Crystal  Symmetry  System  Method  Remark  Result
α-cristobalite SiO2(101) with 4.9 single silanols per nm²  -  band of the rock of CH2 bonded to two C (the 4th highest in wavenumber of 5 such; one mode per cell) at the reacting site after the step O-H* + Ir(EtCp)(cod) → O-Ir(cod)* + EtCpH (cod = 1,5-cyclooctadiene), 1.6 nm² cell  r2SCAN+rVV10  such values missed their lab check in r2SCAN+rVV10; the product may have lower forms  harmonic wavenumber 699 cm-1; harmonic wavenumber with D in place of H 558 cm-1
ordered Hf0.5Zr0.5O2  Pc, monoclinic  Fe-on-Hf substitution, spin magnetic moments of 5 and 6 μB in charge states +1 and 0, respectively  HSE06 hybrid DFT  the same atoms are lower as another defect; the spin is unsure; such energies were too low in their lab check  vertical emission energy if radiative (electron capture at charge +1) 3.64 eV
amorphous indium zinc oxide with an atomic In:Zn ratio of 1:2  -  Zn atom (bonded to 4 O; 2.63 Å from the defect) at interstitial H (charge -1; as H on metal; nearest metals Zn at 1.7 Å, Zn at 1.7 Å, Zn at 2.6 Å, Zn at 2.7 Å and Zn at 2.9 Å)  LAK on r2SCAN geometries  such values missed their lab check; a learned potential made the glass; usually not the lowest form at this charge; includes a lasting rearrangement of the glass  quadrupole coupling C_Q of ⁶⁷Zn 22.0 MHz
SiC  F-43m, cubic  hydrogen interstitial at the Si-core 90-degree Shockley partial, Burgers vector 1/6⟨112⟩, line along ⟨110⟩, glide plane (111), core structure: glide set, with the double-period reconstruction, one defect per 12.3 Å of line  r2SCAN meta-GGA  this method missed its lab check in Si  binding energy to the dislocation (positive if they attract, charge +1) 1.47 eV; binding energy to the dislocation (positive if they attract, charge -1) 0.74 eV
mono-Br-terminated Ge(111), one Br per top-layer Ge  -  etch step (*Ge)2GeBr2 + HF(g) → (*Ge)GeBr2F + *GeH (HF breaking the Ge-Ge back bond; once the site has reacted with 1 Br2), in-plane supercell area: 1.25 nm2  HSE06-D3(BJ)//r2SCAN+rVV10  not checked against measurements; an adsorbed atom starts beneath the surface; includes the strain of a crowded layer; its electronic state is in doubt; other bonds change too; the path was followed in a higher electronic state  reaction energy (from the separated reactants to the product) -0.85 eV
bare rutile TiO2(110)  -  ligand transfer O* + Hhfac → O-H* + hfac*, which hands hfac to a top Ti atom (originally bonded to 5 O), 1.15 nm² cell  r2SCAN+rVV10  sensitive to the slab's thickness  O-Ti distance at the transition state (a bond that the reaction forms) 2.27 Å; H-O distance at the transition state (a bond that the reaction forms) 2.08 Å; H-O distance at the transition state (a bond that the reaction breaks) 0.98 Å; lower bound on the transition state's imaginary frequency 74 cm-1
appearance of Cl⁺ from gaseous AsCl2(NiPr2) under electron impact (co-products: AsCl(NiPr2) + 2 e⁻)  -  -  B2GP-PLYP-D3(BJ)//ωB97X-D3(BJ)  not checked against measurements  thermochemical threshold energy at 0 K 16.18 eV
Al on Ta's site in a stack of amorphous SiO2 between TaN(001) electrodes with 4.0 more O per nm²  -  2.1 Å from the outermost electrode layer at interface 1, site with 5 N + 1 O nearest neighbours, areal density 8.0×10¹³ cm⁻²  r2SCAN meta-GGA  one site in one model; the defect moves or rebonds away from this site; includes another atom's leaving its site  length of the Al atom's shortest bond, to O 1.750 Å; Bader charge of the Al atom 2.57 e
P21/c monoclinic phase of HfO2 with Sn dopants occupying 6.25% of cation sites  -  film constrained in plane to the (111) net of the polar phase, biaxially strained by +2%, own lowest-energy orientation, alloy modeled by one Hf30Sn2O64 SQS  r2SCAN+rVV10  -  mean in-plane stress (positive if tensile) -2.4 GPa
monoclinic HfO2  P21/c  S on O's site next to a vacancy of O, on the O site with 3 Hf neighbours at a mean 2.08 Å and the O site with 3 Hf neighbours at a mean 2.08 Å, net spin 0 μB at charge +2 and 1 μB at charge +1, in a metastable form at charge +1  HSE06 hybrid DFT  it has rearranged away from the named sites  transition level above valence band (+2/+1) 4.35 eV; transition level below conduction band (+2/+1) 1.37 eV
the reaction TiCpCl3* → TiCpCl2* + Cl* on Al-terminated γ-TiAl(110) precovered with 3.7 CH3CH(CH2)CH3 per nm²  -  1.37 nm² cell  harmonic transition-state theory on RPBE//rev-vdW-DF2  the barrier may be too high, as the path starts above the reactants' lowest state; the surface itself rearranges; the layer rearranges into a higher form than its reference, and a lower one may exist; may include a further rebuilding of the surface; may be too fast, as any rise to the separated fragments isn't counted  log10 of the reaction probability per collision from the gas (300 °C, if the layer doesn't block it) -24.9
amorphous InGaZnO4 with 6.9 OH per nm²  -  band of the O-H stretch of OH bonded to Ga and In (one mode per cell) at the reacting site after the step O-SiH2(NEt2)* + H2O → O-SiH2(OH)* + HNEt2 (earlier: SiH2(NEt2)2 binds at O-H and loses NEt2 as HNEt2), 1.2 nm² cell  GGA-PBEsol  such values missed their lab check in r2SCAN+rVV10; one small patch, and a learned potential made the glass; the product may have lower forms  harmonic wavenumber 3702 cm-1
intergranular diffusion of Al along the Σ5 (001) twist grain boundary of fcc Ir  -  -  GGA-PBEsol  the same calculation in r2SCAN missed its lab check  energy of the substitutional Al above the most stable state of Al there 0.00 eV; energy of the pair of substitutional Al and a vacancy on Ir sites above the most stable state of Al there 1.32 eV; energy of the Al interstitial or interstitialcy above the most stable state of Al there 2.01 eV
hexagonal La2O3  -  Si-N pair (Si_La–N_O), charge +2, at a 4-fold site of O, C1 symmetry, local vibrational mode: the 2nd highest of 5, shared by the defect's N and Si  r2SCAN meta-GGA  its lab check passed, but had no case like this  isotope shift of the harmonic wavenumber (³⁰Si in place of ²⁸Si at the defect's Si) -5.7 cm-1; isotope shift of the harmonic wavenumber (¹⁵N in place of ¹⁴N at the defect's N) -14.5 cm-1
elementary step CH3CHNCH3* → CH3CNCH3* + H* on the Al/Cu-terminated η2-CuAl(001) surface, with cell axes ordered b < c < a  -  -  r2SCAN+rVV10//rev-vdW-DF2  not checked against measurements  reaction energy (each species adsorbed separately) 0.10 eV
Mo(110)/amorphous Al2O3/Mo(110) with an excess of 6.2 O atoms nm⁻²  -  O atom (bonded to 3 Al at 1.74 to 1.93 Å; 2.8 Å from the defect's centre; 3.1 Å into the amorphous Al2O3 from the electrode's outer plane) at H on O's site (1.0 Å outside the electrode's outer plane) in a stack  PBEsol ΔSCF on r2SCAN geometries  atoms' shifts narrowly missed their lab check; one small model of the interface; the stack has a lower, rebuilt form; the shift's zero is unsure by a few tenths of an eV  core-level O 1s binding-energy shift (relative to the mean line 3 to 5.5 Å from the metal in the amorphous Al2O3 without the defect) -0.53 eV; initial-state part of the O 1s shift (relative to the mean line 3 to 5.5 Å from the metal in the amorphous Al2O3 without the defect) -0.20 eV; final-state (screening) part of the O 1s shift (relative to the mean line 3 to 5.5 Å from the metal in the amorphous Al2O3 without the defect) -0.33 eV